We ran r2SCAN+U on olivine MgMnSiO₄ (for T = 300 K) and found that its lattice thermal conductivity within one 100 nm grain (a) is 2.6 W/(m K), its lattice thermal conductivity within one 100 nm grain (b) is 5.3 W/(m K) and its lattice thermal conductivity within one 100 nm grain (c) is 5.4 W/(m K).